[LDA] ZrSn2GeSi2N8 (Pm, #6): effective mass of electrons = 0.35 m₀
[LDA] yttrium scandium aluminum nitride (YScAlN3) (P2/m, #10) (remark: doubtful: the gap is so narrow that the bands may be inverted): effective mass of electrons = 0.26 m₀